Calculated properties

| Compound | Symmetry | System | Functional | Remark | Result |
|---|---|---|---|---|---|
| GaN (gallium mononitride) | - | complex of a Fe-for-Ga substitution and an As-for-N substitution, charge +2, spin 5/2, about Cs symmetry, nucleus: Ga with 4 N at 1.95 to 1.96 Å, 5.81 Å from the atom with the most spin | HSE | a state with opposed spins is lower; not HSE06's ground state | quadrupole coupling eQVzz/h of ⁶⁹Ga 3.96 MHz; field-gradient asymmetry η 0.87; net spin on the atom (in its Voronoi cell) -0.001 electrons; net s spin on the atom (in its PAW sphere) -0.001 electrons; net p spin on the atom (in its PAW sphere) 0.001 electrons; net d spin on the atom (in its PAW sphere) 0.001 electrons |
| beta-gallium sesquioxide | #12 | complex of a Mg-for-Ga substitution and an Al-for-Ga substitution, charge 0, spin 1/2, on the Ga site with 6 O at a mean 2.00 Å and the Ga site with 6 O at a mean 2.00 Å, about C1 symmetry, nucleus: Ga with 4 O at 1.81 to 1.86 Å, 3.23 Å from the atom with the most spin | DD-PBE0 on HSE06 geometries | - | quadrupole coupling eQVzz/h of ⁶⁹Ga 17.3 MHz; net spin on the atom (in its Voronoi cell) -0.002 electrons |